formula & space group & case & theory & vacuum work function [eV] \\
\hline
CrPd5As & P4/mmm & (101) surface, ending in Pd over Pd and Pd & r²SCAN & 4.55 \\
Ti3AlC2 & #194 & (10-12) face, top layer a half-occupied layer of Al2C2, then Ti & r²SCAN & 4.50 \\
Mg7In & #139 & (001) face, top layer MgIn, then 2 Mg & r²SCAN & 3.91 \\
Ti3B4 & Immm & (011) surface, ending in Ti over Ti and B & r²SCAN & 3.74 \\
YCoSn & #62 & (001) face, top layer Y, then Sn & r²SCAN & 2.30 \\
MnPdSi & #189 & (20-21) face, top layer MnSi, then MnPd2Si & r²SCAN & 4.61 \\
V7O13 & P-1 & (001) surface, ending in half a plane of O over O and 2 V & r²SCAN & 4.60 \\
Li3Pd & Fm-3m & (100) surface, ending in 2 Li over LiPd & r²SCAN & 3.02 \\
HfVGe & #129 & (100) face, top layer HfVGe, then HfVGe & r²SCAN & 4.02 \\
CaAl4 & #139 & (101) face, top layer Al, then Al and Al & r²SCAN & 4.45 \\
Sc4Zn2InGa & #166 & (10-11) face, top layer Sc, then Zn, Sc and Ga & r²SCAN & 3.21 \\
YMgAl & #189 & (0001) face, top layer Y3Al, then Mg3Al2 & r²SCAN & 3.46 \\